Crystal	Symmetry	Method	Remark	Formation energy per atom [eV per atom]
AgInSTe	Cc, monoclinic	MACE-MPA-0 (machine-learned potential)	-	-0.4
Ta₂NbC₂Si	I4mm, tetragonal	GGA-PBEsol	-	-0.4
K₂Ag₂ThS₄	C2/m, monoclinic	optB86b-vdW	-	-1.3
Zr₃NbO₈	P4̄3m, cubic	MACE-MPA-0 (machine-learned potential)	-	-3.3
SnSbSe3	R-3	rVV10	-	-0.2
Pb₃GeSn₂S₂Se₄	Amm2, orthorhombic	rev-vdW-DF2	-	-0.5
MoW5	C2/m	r²SCAN	-	0.0
K₂ZnSiS₄	I4̄, tetragonal	optB88-vdW	-	-1.2
RbTaSe2	P-6m2	GGA-PBEsol	-	-0.9
Ca₃Sn₂PbS₆	C2/m, monoclinic	GGA-PBEsol	-	-1.4
CsLi₂RhCl₆	R3̄, rhombohedral	LDA	doubtful: it includes the strain energy of another functional's geometry	-1.6
Ba₄BiAsO₈	Cmmm, orthorhombic	BEEF-vdW	-	-2.2